Calculated properties

According to LAK on r2SCAN geometries, an O atom (bonded to 2 In and 1 Ga; 3.55 Å from the defect) at an O vacancy holding one H (charge +1; as H on metal; the missing O was bonded to 4 In; nearest metals In at 2.2 Å, In at 2.3 Å, In at 2.5 Å, In at 2.5 Å and Ga at 3.5 Å) in a-InGaZnO4 (low density, 5.53 g/cc) (remark: such values missed their lab check; a learned potential made the glass) has a C_Q(¹⁷O) of 4.95 MHz. According to r²SCAN, an O atom (bonded to 1 In and 2 Ga; 3.19 Å from the defect) at interstitial H (charge -1; as H on metal; nearest metals Zn at 1.6 Å, In at 1.8 Å, In at 3.2 Å, In at 3.4 Å and Ga at 3.5 Å) in a-InGaZnO (In:Ga:Zn = 2:1:1) (remark: such values missed their lab check; a learned potential made the glass; usually not the lowest form at this charge; includes a lasting rearrangement of the glass) has a C_Q(¹⁷O) of 4.45 MHz and a quadrupolar asymmetry parameter η_Q of 0.67.